HSE06 run on CoNi4Pd4 (I4/mmm) (remark: doubtful: it includes the strain energy of another functional's geometry) finished: E_form = -0.2 eV/atom
HSE06 run on Mo4TaW3(010) surface (Immm), slab thickness = 8.9 Å finished: WF = 4.8 eV
r2SCAN+D3(BJ) run on Cd2ZnS2Te (P3m1) finished: volume = 26 A^3/atom
LDA run on Sr2Pb4O4Br3Cl (P1) finished: E_form = -2.0 eV/atom
PBEsol+U run on tetragonal rutile O2V finished: total magnetic moment per atom = 0.3 μB/atom
r²SCAN run on ScSbSe, (110) film, about 11 Å thick (on the ordered crystal's own axes), with Y for the outermost Sc finished: WF = 3.3 eV
r2SCAN+rVV10 run on Cu4Ni4Rh(110) surface (I4/mmm), slab thickness = 10.7 Å finished: total magnetic moment per atom = 0.4 μB/atom
r2SCAN+D3(BJ) run on Hf2Se3Te (Pm), Sb dopant on a Se site (site 2 of 3), 1-in-12 replacement finished: substitution energy = 2.7 eV
r2SCAN+D3(BJ) run on BiSbSc2Te6 (Cm), neutral Sc vacancy (site 1 of 2), 30-site supercell (remark: doubtful: the moment doesn't fit the electron count, so bands are partly filled on this k-mesh) finished: calculated largest gap near EF = 0.709 eV, calculated energy gap between occupied and unoccupied states = 0.000 eV
r2SCAN+D3(BJ)-ATM run on Cs2TeCl4I2 (I4/mmm) finished: orientationally averaged effective hole mass (harmonic average) = 2.089 m_e
SOGGA run on Cu2Ga2MgSc (P-3m1), Au dopant on a Cu site, 1-in-12 replacement finished: D(E) averaged from about 0.4 eV below to about 0.4 eV above EF = 0.413 states/eV per atom
optB88-vdW run on AsLa2Te(10-10) surface (R-3m), slab thickness = 11.4 Å finished: D(E) averaged from about 0.2 eV below to about 0.2 eV above EF = 0.531 states/eV per atom